Computed values

Sr<sub>4</sub>PbS<sub>5</sub> [#139], S-site O (next to 6 Sr), 1 out of 25 by r²SCAN (remark: doubtful) → substitution energy 0.01 eV
InGaAl4As6 [Pm], Zn substituting for Al (site 2 of 4), 1 in 16 by r2SCAN+D3(BJ) (remark: doubtful: it includes the strain energy of another functional's geometry) → substitution energy 1.24 eV
LaYAgCu [#99], Cu-site Fe, 1 out of 8 by PET-OMat-S (machine-learned potential) → substitution energy 0.69 eV
Ga3Al5P2As6 [R3m], In substituting for Al (site 4 of 5), 1 in 15 by HSE06 (remark: doubtful: it includes the strain energy of another functional's geometry) → substitution energy 0.71 eV
Cd<sub>4</sub>Zn<sub>2</sub>Se<sub>5</sub>Te [#156], Se-site Br (site 2 of 5), 1 out of 15 by SG4 → substitution energy 0.74 eV
Ti2RuNiGe2 [Pmn21], Si substituting for Ge (next to 1 Ni, 3 Ru and 5 Ti), 1 in 8 by PET-MAD-S 1.6 (machine-learned potential) → substitution energy -0.78 eV
Hg<sub>5</sub>SeTe<sub>4</sub> [#8], Hg-site Au (site 5 of 5), 1 out of 15 by r²SCAN → substitution energy 0.58 eV
diindium pentatelluride [#1], In-site C (site 2 of 2), 1 out of 8 by MACE-MPA-0+D3(BJ) (machine-learned potential) (remark: doubtful) → substitution energy 4.38 eV
MgIr<sub>2</sub>In [#225], Mg-site Cd, 1 out of 8 by r2SCAN+SOC → substitution energy 1.31 eV
delta-Al<sub>3</sub>Ni<sub>2</sub>, Al-site Pb (11-fold site), 1 out of 18 by r²SCAN → substitution energy 1.81 eV
Ta4W3 [R-3m], Sc substituting for Ta (next to 5 Ta and 3 W), 1 in 16 by r²SCAN → substitution energy 1.04 eV
Li<sub>2</sub>ReO<sub>3</sub> [#167], Re-site Nb, 1 out of 8 by r2SCAN+rVV10 → substitution energy -4.37 eV